Calculated properties

rSCAN gives Ta5NbP6 (space group P-6) a theoretical VBM–CBM gap of 0.00 eV.
HSE06 gives rhombohedral ScLaBiFeO6 (space group R3, rhombohedral) a theoretical VBM–CBM gap of 3.36 eV.
PBE predicts that trigonal TaMo2N3 (space group P-3m1, trigonal) (at 9 GPa) has a N(E) within ~0.2 eV of EF of 0.566 states/eV per atom.
MACE-MPA-0 (machine-learned potential) gives orthorhombic TiZr2WSi4 (space group Pmm2, orthorhombic) an enthalpy of formation of -0.41 eV atom⁻¹.